DFT results

compound & space group & functional & calculated min. direct gap [eV] \\
\hline
Sr2Co2O5 & P4/mbm & r²SCAN+U & 1.83 \\